At the r2SCAN meta-GGA level, LaYSc3 (C2/m) shows a nearest-neighbour spacing d(Sc–Sc) of 3.17 Å, a minimum lanthanum–scandium bond distance d_min of 3.19 Å and a minimum yttrium–scandium bond distance d_min of 3.21 Å.

According to r2SCAN shifted to the HSE06 gap, monoclinic MoO7SeZn2 (No. 4) has a refractive index n (λ → ∞) of 1.93, a high-frequency dielectric constant of 3.74, a real part of the complex refractive index at 589 nm of 1.98, a Δn (long-wavelength limit) of 0.016, a birefringence Δn at 589 nm of 0.018 and a reciprocal dispersive power of 31.